cubic Gd$_{4}$IrIn (space group F-43m) | r²SCAN | theoretical energy gap including spin-orbit interaction 0.00 eV
tetragonal Mn$_{2}$Pt$_{9}$Ga (space group P4/mmm) | r²SCAN | theoretical energy gap including spin-orbit interaction 0.00 eV
Y3Sc3IrGe2 (space group Amm2) | r²SCAN | theoretical energy gap including spin-orbit interaction 0.00 eV
hexagonal RhSb (space group P6$_{3}$/mmc) | HSE | theoretical energy gap including spin-orbit interaction 0.00 eV
rhombohedral PtAu$_{2}$Sn$_{3}$ (space group R-3c) | r²SCAN | theoretical energy gap including spin-orbit interaction 0.00 eV
Y6SbAs3P2 (space group C2/m) | HSE | theoretical energy gap including spin-orbit interaction 0.00 eV
tetragonal Hf$_{2}$Pt$_{9}$Au (space group P4/mmm) | r²SCAN | theoretical energy gap including spin-orbit interaction 0.00 eV
cubic Hf$_{2}$Ir (space group Fd-3m) | r²SCAN | theoretical energy gap including spin-orbit interaction 0.00 eV
BaCa2Ag2Sn2 (space group R-3m) | HSE | theoretical energy gap including spin-orbit interaction 0.00 eV
orthorhombic Cu$_{3}$Sb$_{2}$ (space group Ibam) | r²SCAN | theoretical energy gap including spin-orbit interaction 0.00 eV
hexagonal Laves phase HoOs$_{2}$ | r²SCAN (remark: 4f levels left out) | theoretical energy gap including spin-orbit interaction 0.00 eV
La3Mg3PtIn2 (space group P-62m) | r²SCAN | theoretical energy gap including spin-orbit interaction 0.00 eV
SrHfAs2 (space group R3m) | HSE | theoretical energy gap including spin-orbit interaction 0.00 eV
PdSnTe (space group Pca21) | HSE | theoretical energy gap including spin-orbit interaction 0.00 eV
triclinic AgSb (space group P-1) | HSE | theoretical energy gap including spin-orbit interaction 0.00 eV
rhombohedral Tl$_{4}$Y$_{3}$BiS$_{8}$ (space group R-3m) | r2SCAN+rVV10 | theoretical energy gap including spin-orbit interaction 0.57 eV
orthorhombic Pd$_{2}$GaBi (space group Pmmn) | HSE | theoretical energy gap including spin-orbit interaction 0.00 eV
tetragonal Y$_{4}$SnGe$_{2}$ (space group I-42d) | r²SCAN | theoretical energy gap including spin-orbit interaction 0.00 eV
hexagonal Y$_{3}$Mg$_{3}$Ir$_{2}$Ga (space group P-62m) | r²SCAN | theoretical energy gap including spin-orbit interaction 0.00 eV
Zr4SnN3 (space group P63/mmc) | HSE | theoretical energy gap including spin-orbit interaction 0.00 eV
tetragonal La$_{2}$WC$_{2}$ (space group P4$_{2}$/mnm) | r²SCAN | theoretical energy gap including spin-orbit interaction 0.00 eV
La4SnAsTe2 (space group P2/m) | r2SCAN+rVV10 | theoretical energy gap including spin-orbit interaction 0.00 eV
orthorhombic Mg$_{5}$Sb$_{4}$ (space group Cmce) | r²SCAN | theoretical energy gap including spin-orbit interaction 0.00 eV
orthorhombic Bi$_{2}$CuIrO$_{8}$ (space group Cmmm) | r2SCAN+U | theoretical energy gap including spin-orbit interaction 0.00 eV